crystal & space group & functional & result \\
\hline
Pt2 Sn7 Sr3 & Cmmm & DFT (r2SCAN) & plasma frequency 4.25 eV; v$_{F}$,rms 6.15 ×10⁵ m/s; ρλ 17.9 ×10⁻¹⁶ Ω m²; ω$_{p}$,min 2.80 eV; ω$_{p}$,max 4.90 eV; resistivity–mean free path product along the best axis 14.2 ×10⁻¹⁶ Ω m² \\
Ga12 La4 Ni1 & Im$\bar{3}$m & DFT (r2SCAN) & plasma frequency 3.40 eV; v$_{F}$,rms 5.85 ×10⁵ m/s; ρλ 26.5 ×10⁻¹⁶ Ω m² \\
Ca1 Ir1 Sr1 Zn1 & R3m & r2SCAN+rVV10 & plasma frequency 4.01 eV; v$_{F}$,rms 4.77 ×10⁵ m/s; ρλ 16.0 ×10⁻¹⁶ Ω m²; ω$_{p}$,min 4.00 eV; ω$_{p}$,max 4.02 eV; resistivity–mean free path product along the best axis 15.4 ×10⁻¹⁶ Ω m² \\
Au1 Ti5 Zn6 & Immm & DFT (r2SCAN) & plasma frequency 2.57 eV; v$_{F}$,rms 3.27 ×10⁵ m/s; ρλ 25.5 ×10⁻¹⁶ Ω m²; ω$_{p}$,min 1.57 eV; ω$_{p}$,max 3.60 eV; resistivity–mean free path product along the best axis 13.1 ×10⁻¹⁶ Ω m² \\
C1 Pu1 Ru2 Si1 & Cmcm & DFT (r2SCAN) & plasma frequency 2.14 eV; v$_{F}$,rms 1.85 ×10⁵ m/s; ρλ 22.5 ×10⁻¹⁶ Ω m²; ω$_{p}$,min 1.94 eV; ω$_{p}$,max 2.26 eV; resistivity–mean free path product along the best axis 20.3 ×10⁻¹⁶ Ω m² \\
Au15 Pd2 Sr2 & R$\bar{3}$m & DFT (r2SCAN) & plasma frequency 5.26 eV; v$_{F}$,rms 8.59 ×10⁵ m/s; ρλ 15.9 ×10⁻¹⁶ Ω m²; ω$_{p}$,min 4.78 eV; ω$_{p}$,max 6.10 eV; resistivity–mean free path product along the best axis 12.0 ×10⁻¹⁶ Ω m² \\
Al1 B1 La2 Pt6 & I4mm & DFT (r2SCAN) & plasma frequency 3.45 eV; v$_{F}$,rms 7.40 ×10⁵ m/s; ρλ 31.6 ×10⁻¹⁶ Ω m²; ω$_{p}$,min 3.44 eV; ω$_{p}$,max 3.45 eV; resistivity–mean free path product along the best axis 30.7 ×10⁻¹⁶ Ω m² \\
Hf1 Ir1 Rh1 Sc1 & F$\bar{4}$3m & DFT (r2SCAN) & plasma frequency 5.57 eV; v$_{F}$,rms 5.84 ×10⁵ m/s; ρλ 9.82 ×10⁻¹⁶ Ω m² \\
Co1 Ir2 Mo1 & Amm2 & DFT (r2SCAN) & plasma frequency 2.86 eV; v$_{F}$,rms 2.67 ×10⁵ m/s; ρλ 18.4 ×10⁻¹⁶ Ω m²; ω$_{p}$,min 2.38 eV; ω$_{p}$,max 3.47 eV; resistivity–mean free path product along the best axis 13.0 ×10⁻¹⁶ Ω m² \\
Ir1 Ni1 Zr2 & Amm2 & DFT (r2SCAN) & plasma frequency 4.17 eV; v$_{F}$,rms 3.89 ×10⁵ m/s; ρλ 12.0 ×10⁻¹⁶ Ω m²; ω$_{p}$,min 3.54 eV; ω$_{p}$,max 4.60 eV; resistivity–mean free path product along the best axis 10.1 ×10⁻¹⁶ Ω m² \\
Ba3 Li4 Sn8 & C2/m & DFT (r2SCAN) & plasma frequency 1.59 eV; v$_{F}$,rms 4.44 ×10⁵ m/s; ρλ 90.2 ×10⁻¹⁶ Ω m²; ω$_{p}$,min 1.08 eV; ω$_{p}$,max 2.14 eV; resistivity–mean free path product along the best axis 54.0 ×10⁻¹⁶ Ω m² \\
Mg4AgAu15 & P4/mmm & DFT (r2SCAN) & plasma frequency 7.37 eV; v$_{F}$,rms 11.2 ×10⁵ m/s; ρλ 10.4 ×10⁻¹⁶ Ω m²; ω$_{p}$,min 7.14 eV; ω$_{p}$,max 7.48 eV; resistivity–mean free path product along the best axis 10.2 ×10⁻¹⁶ Ω m² \\
Mo1 O6 Ta1 V1 & P$\bar{3}$1c & r2SCAN+U & plasma frequency 0.25 eV; v$_{F}$,rms 1.15 ×10⁵ m/s; ω$_{p}$,min 0.24 eV; ω$_{p}$,max 0.27 eV; resistivity–mean free path product along the best axis 961 ×10⁻¹⁶ Ω m²; degree of spin polarization of the current 100 % \\
Cu4 Pd1 Zn15 & P4/mmm & DFT (r2SCAN) & plasma frequency 8.11 eV; v$_{F}$,rms 12.6 ×10⁵ m/s; ρλ 9.73 ×10⁻¹⁶ Ω m²; ω$_{p}$,min 7.72 eV; ω$_{p}$,max 8.30 eV; resistivity–mean free path product along the best axis 9.23 ×10⁻¹⁶ Ω m² \\
B2 Ni5 Zn1 & Immm & DFT (r2SCAN) & plasma frequency 4.19 eV; v$_{F}$,rms 4.36 ×10⁵ m/s; ρλ 13.6 ×10⁻¹⁶ Ω m²; ω$_{p}$,min 3.30 eV; ω$_{p}$,max 4.76 eV; resistivity–mean free path product along the best axis 10.5 ×10⁻¹⁶ Ω m² \\
Mn2 Mo1 O9 Sr3 & P$\bar{3}$m1 & r2SCAN+U & plasma frequency 0.95 eV; v$_{F}$,rms 3.57 ×10⁵ m/s; ρλ 211 ×10⁻¹⁶ Ω m²; ω$_{p}$,min 0.67 eV; ω$_{p}$,max 1.07 eV; resistivity–mean free path product along the best axis 171 ×10⁻¹⁶ Ω m² \\
Y2Pd6Sb3 & P-62m & DFT (r2SCAN) & plasma frequency 2.90 eV; v$_{F}$,rms 4.04 ×10⁵ m/s; ρλ 24.9 ×10⁻¹⁶ Ω m²; ω$_{p}$,min 2.89 eV; ω$_{p}$,max 2.92 eV; resistivity–mean free path product along the best axis 23.3 ×10⁻¹⁶ Ω m² \\
Ag1 F6 Li1 Rh1 & P$\bar{3}$1c & DFT (r2SCAN) & plasma frequency 1.16 eV; v$_{F}$,rms 1.35 ×10⁵ m/s; ρλ 52.9 ×10⁻¹⁶ Ω m²; ω$_{p}$,min 0.97 eV; ω$_{p}$,max 1.47 eV; resistivity–mean free path product along the best axis 35.1 ×10⁻¹⁶ Ω m² \\
Ag1 Br6 K2 Sn1 & I4/m & r2SCAN+rVV10 & plasma frequency 2.03 eV; v$_{F}$,rms 5.46 ×10⁵ m/s; ρλ 65.7 ×10⁻¹⁶ Ω m²; ω$_{p}$,min 1.92 eV; ω$_{p}$,max 2.23 eV; resistivity–mean free path product along the best axis 59.1 ×10⁻¹⁶ Ω m² \\
Ba1 Cu3 Ge2 & C2/m & DFT (r2SCAN) & plasma frequency 4.09 eV; v$_{F}$,rms 5.63 ×10⁵ m/s; ρλ 17.4 ×10⁻¹⁶ Ω m²; ω$_{p}$,min 2.32 eV; ω$_{p}$,max 5.91 eV; resistivity–mean free path product along the best axis 8.73 ×10⁻¹⁶ Ω m² \\
Bi1 La6 Sb5 & C2/m & r2SCAN+rVV10 & plasma frequency 0.99 eV; v$_{F}$,rms 4.17 ×10⁵ m/s; ρλ 219 ×10⁻¹⁶ Ω m² \\
Sn1 Ta3 Te6 & P6$_{3}$/mcm & r2SCAN+rVV10 & plasma frequency 1.91 eV; v$_{F}$,rms 3.25 ×10⁵ m/s; ρλ 44.1 ×10⁻¹⁶ Ω m²; ω$_{p}$,min 0.96 eV; ω$_{p}$,max 2.24 eV; resistivity–mean free path product along the best axis 32.0 ×10⁻¹⁶ Ω m² \\
Au1 Co1 La6 Rh2 & R3 & DFT (r2SCAN) & plasma frequency 2.07 eV; v$_{F}$,rms 2.33 ×10⁵ m/s; ρλ 30.6 ×10⁻¹⁶ Ω m²; ω$_{p}$,min 1.96 eV; ω$_{p}$,max 2.27 eV; resistivity–mean free path product along the best axis 24.9 ×10⁻¹⁶ Ω m² \\
Ag1 Au1 Sn1 & R$\bar{3}$m & DFT (r2SCAN) & plasma frequency 5.63 eV; v$_{F}$,rms 9.66 ×10⁵ m/s; ρλ 15.4 ×10⁻¹⁶ Ω m²; ω$_{p}$,min 4.58 eV; ω$_{p}$,max 6.10 eV; resistivity–mean free path product along the best axis 13.2 ×10⁻¹⁶ Ω m² \\
Al1 Cu1 Zr1 & Imm2 & DFT (r2SCAN) & plasma frequency 3.62 eV; v$_{F}$,rms 3.87 ×10⁵ m/s; ρλ 15.1 ×10⁻¹⁶ Ω m²; ω$_{p}$,min 2.85 eV; ω$_{p}$,max 4.18 eV; resistivity–mean free path product along the best axis 11.2 ×10⁻¹⁶ Ω m² \\
Ni2 Zn1 & P$\bar{3}$m1 & DFT (r2SCAN) & plasma frequency 3.35 eV; v$_{F}$,rms 3.40 ×10⁵ m/s; ρλ 16.3 ×10⁻¹⁶ Ω m²; ω$_{p}$,min 3.28 eV; ω$_{p}$,max 3.49 eV; resistivity–mean free path product along the best axis 14.4 ×10⁻¹⁶ Ω m² \\
Au10 Ba1 Sr1 & Pmmm & DFT (r2SCAN) & plasma frequency 5.37 eV; v$_{F}$,rms 8.06 ×10⁵ m/s; ρλ 14.9 ×10⁻¹⁶ Ω m²; ω$_{p}$,min 4.29 eV; ω$_{p}$,max 6.99 eV; resistivity–mean free path product along the best axis 9.84 ×10⁻¹⁶ Ω m² \\
ScRu2B3 & Cmcm & DFT (r2SCAN) & plasma frequency 2.26 eV; v$_{F}$,rms 2.83 ×10⁵ m/s; ρλ 31.1 ×10⁻¹⁶ Ω m²; ω$_{p}$,min 1.61 eV; ω$_{p}$,max 3.03 eV; resistivity–mean free path product along the best axis 18.0 ×10⁻¹⁶ Ω m² \\
LaAuSb2 & P4/nmm & r2SCAN+rVV10 & plasma frequency 4.57 eV; v$_{F}$,rms 9.25 ×10⁵ m/s; ρλ 24.9 ×10⁻¹⁶ Ω m²; ω$_{p}$,min 1.42 eV; ω$_{p}$,max 5.50 eV; resistivity–mean free path product along the best axis 17.6 ×10⁻¹⁶ Ω m² \\
Ir1 La1 Pd1 Sn2 & P4/nmm & DFT (r2SCAN) & plasma frequency 4.20 eV; v$_{F}$,rms 5.68 ×10⁵ m/s; ρλ 16.7 ×10⁻¹⁶ Ω m²; ω$_{p}$,min 3.84 eV; ω$_{p}$,max 4.37 eV; resistivity–mean free path product along the best axis 15.0 ×10⁻¹⁶ Ω m² \\
In2 Mg1 Pt3 & P2/m & DFT (r2SCAN) & plasma frequency 6.25 eV; v$_{F}$,rms 9.88 ×10⁵ m/s; ρλ 13.1 ×10⁻¹⁶ Ω m²; ω$_{p}$,min 4.87 eV; ω$_{p}$,max 7.21 eV; resistivity–mean free path product along the best axis 9.77 ×10⁻¹⁶ Ω m² \\
Bi1 P1 Zr2 & R3m & DFT (r2SCAN) & plasma frequency 1.31 eV; v$_{F}$,rms 3.90 ×10⁵ m/s; ρλ 120 ×10⁻¹⁶ Ω m²; ω$_{p}$,min 1.06 eV; ω$_{p}$,max 1.42 eV; resistivity–mean free path product along the best axis 105 ×10⁻¹⁶ Ω m² \\